CH₃CH₂OH* dissociation into CH₃CH₂O* + H* on the Rh(111) surface at an acac coverage of 1.9 nm⁻², 1.57 nm² cell, acac: acetylacetonate
functional: harmonic transition-state theory on r2SCAN+rVV10//rev-vdW-DF2
remark: the same calculation in rev-vdW-DF2 missed its lab check on clean surfaces' barriers; the barrier may be too high, as the path starts above the reactants' lowest state; any barrier to entering the layer is left out; the slab's lower magnetic state isn't used
log10 of the probability of reaction per impinging gas molecule at 300 °C, provided the layer does not block it: -2.1

the reaction Mo(C6H6)(CO)3* → Mo(C6H6)(CO)2* + CO* on Mo(110) precovered with 9.1 NH per nm², 1.75 nm² cell
functional: harmonic transition-state theory on r2SCAN+rVV10//rev-vdW-DF2
remark: the same calculation in rev-vdW-DF2 missed its lab check on clean surfaces' barriers; the barrier may be too high, as the path starts above the reactants' lowest state; counts from the reactant's rearranged layer; the top may be too high, as its layer is in a higher form than the reactant's; may be too fast, as any rise to the separated fragments isn't counted
log10 of the probability of reaction per impinging gas molecule at 300 °C, provided the layer does not block it: 0.0

CH₃CH₂OH(ads) → CH₂CH₂OH(ads) + H(ads) on Ru(0001) at a CO precoverage of 9.8 nm⁻², simulation cell of 1.02 nm² in the surface plane
functional: harmonic transition-state theory on rev-vdW-DF2
remark: this method missed its lab check on clean surfaces' barriers; any barrier to entering the layer is left out
log10 of the probability of reaction per impinging gas molecule at 300 °C, provided the layer does not block it: -4.6

the reaction Ru(chd)(CO)3* → Ru(chd)(CO)2* + CO* on Al-terminated RuAl(100) precovered with 1.2 chd per nm², 1.61 nm² cell, chd: 1,3-cyclohexadiene
functional: harmonic transition-state theory on optB88-vdW//rev-vdW-DF2
remark: the same calculation in rev-vdW-DF2 missed its lab check on clean surfaces' barriers; the saddle has no imaginary mode on a rigid slab; any barrier to entering the layer is left out; DFT didn't follow the whole path; may be too fast, as any rise to the separated fragments isn't counted
log10 of the probability of reaction per impinging gas molecule at 300 °C, provided the layer does not block it: -2.0